Simulation summary

With HSE, we obtain for Ru4TiZrCr2Ba6K2O24 in C2/m, #12 a computed Eg of 2.10 eV.